Compound; Symmetry; Functional; Result
Zr2Fe2Ga; P4/mbm, no. 127; DFT (r2SCAN); "Zr 4d partial density of states at the Fermi level per eV per Zr atom 0.88; Fe 3d partial density of states at the Fermi level per eV per Fe atom 0.77; Ga 4s partial density of states at the Fermi level per eV per Ga atom 0.020; Ga 4p partial density of states at the Fermi level per eV per Ga atom 0.39"
TiMnSi2; Immm, no. 71; DFT (r2SCAN); "Ti 3d partial density of states at the Fermi level per eV per Ti atom 0.69; Mn 3d partial density of states at the Fermi level per eV per Mn atom 0.66; Si 3p partial density of states at the Fermi level per eV per Si atom 0.11"
Nb2Cr2C3; C2/m, no. 12; DFT (r2SCAN); "Nb 4d partial density of states at the Fermi level per eV per Nb atom 0.36; Cr 3d partial density of states at the Fermi level per eV per Cr atom 0.59; C 2p partial density of states at the Fermi level per eV per C atom 0.054"
Sr2PtZn; Amm2; DFT (r2SCAN); "Sr 4d partial density of states at the Fermi level per eV per Sr atom 0.57; Pt 5d partial density of states at the Fermi level per eV per Pt atom 0.13; Zn 3d partial density of states at the Fermi level per eV per Zn atom 0.007"
CsYbAlSe3; Cmcm; r2SCAN+rVV10; "Yb 5d partial density of states at the Fermi level per eV per Yb atom 0.007; Yb 4f partial density of states at the Fermi level per eV per Yb atom 1.54; Al 3p partial density of states at the Fermi level per eV per Al atom 0.004; Se 4p partial density of states at the Fermi level per eV per Se atom 0.007"
HfFe6Ge6; Immm; DFT (r2SCAN); "Hf 5d partial density of states at the Fermi level per eV per Hf atom 0.73; Fe 3d partial density of states at the Fermi level per eV per Fe atom 0.48; Ge 4s partial density of states at the Fermi level per eV per Ge atom 0.031; Ge 4p partial density of states at the Fermi level per eV per Ge atom 0.16"
CaYPtSi3; Imm2; DFT (r2SCAN); "Ca 3d partial density of states at the Fermi level per eV per Ca atom 0.35; Y 4d partial density of states at the Fermi level per eV per Y atom 0.78; Pt 5d partial density of states at the Fermi level per eV per Pt atom 0.24; Si 3p partial density of states at the Fermi level per eV per Si atom 0.37"
ScIr2Ga7; I4/mmm; DFT (r2SCAN); "Sc 3d partial density of states at the Fermi level per eV per Sc atom 0.75; Ir 5d partial density of states at the Fermi level per eV per Ir atom 0.57; Ga 4s partial density of states at the Fermi level per eV per Ga atom 0.050; Ga 4p partial density of states at the Fermi level per eV per Ga atom 0.28"
WCo2Ni; I4/mmm; DFT (r2SCAN); "W 5d partial density of states at the Fermi level per eV per W atom 0.34; Co 3d partial density of states at the Fermi level per eV per Co atom 0.73; Ni 3d partial density of states at the Fermi level per eV per Ni atom 0.70"
LuCu3Al2; Cmmm; DFT (r2SCAN); "Lu 5d partial density of states at the Fermi level per eV per Lu atom 0.68; Lu 4f partial density of states at the Fermi level per eV per Lu atom 0.002; Cu 3d partial density of states at the Fermi level per eV per Cu atom 0.10; Al 3p partial density of states at the Fermi level per eV per Al atom 0.36"
Zr2CuSb; P21/m, no. 11; DFT (r2SCAN); "Zr 4d partial density of states at the Fermi level per eV per Zr atom 1.16; Cu 3d partial density of states at the Fermi level per eV per Cu atom 0.17; Sb 5s partial density of states at the Fermi level per eV per Sb atom 0.009; Sb 5p partial density of states at the Fermi level per eV per Sb atom 0.080"
Co4In; I4/m, no. 87; DFT (r2SCAN); "Co 3d partial density of states at the Fermi level per eV per Co atom 0.75; In 5s partial density of states at the Fermi level per eV per In atom 0.053; In 5p partial density of states at the Fermi level per eV per In atom 0.24"
MnNi6Pt12; R-3, no. 148; DFT (r2SCAN); "Mn 3d partial density of states at the Fermi level per eV per Mn atom 0.24; Ni 3d partial density of states at the Fermi level per eV per Ni atom 1.23; Pt 5d partial density of states at the Fermi level per eV per Pt atom 0.73"
CsTl2TeSe; P21/m, no. 11; r2SCAN+rVV10; "Tl 6s partial density of states at the Fermi level per eV per Tl atom 0.10; Tl 6p partial density of states at the Fermi level per eV per Tl atom 0.042; Te 5s partial density of states at the Fermi level per eV per Te atom 0.014; Te 5p partial density of states at the Fermi level per eV per Te atom 0.32; Se 4p partial density of states at the Fermi level per eV per Se atom 0.12"
Ti2TaAlC2; P63/mmc, no. 194; DFT (r2SCAN); "Ti 3d partial density of states at the Fermi level per eV per Ti atom 0.75; Ta 5d partial density of states at the Fermi level per eV per Ta atom 0.49; Al 3p partial density of states at the Fermi level per eV per Al atom 0.12; C 2p partial density of states at the Fermi level per eV per C atom 0.039"
NdTe3; Cmcm, no. 63; r2SCAN+rVV10; "Nd 5d partial density of states at the Fermi level per eV per Nd atom 0.033; Te 5s partial density of states at the Fermi level per eV per Te atom 0.016; Te 5p partial density of states at the Fermi level per eV per Te atom 0.23"